crystal, symmetry, functional, optical absorption per unit volume of a small spherical particle in water between 400 and 700 nm [μm²/μm³], optical absorption per unit volume of a small spherical particle in water between 700 and 1350 nm [μm²/μm³]
V₆RhSi, Pm3̄, r2SCAN, 11, 2.4
Heusler Co₂TaAl, -, r2SCAN, 4.9, 3.9